According to rev-vdW-DF2, NiCp2 adsorbed on bare Ru(0001) (coverage 0.99 × 10¹⁴ cm⁻², molecular state) (remark: partly dissociated, with a bond stretched by over 18%) has a shortest bond from adsorbate Ni to surface Ru of 2.36 Å.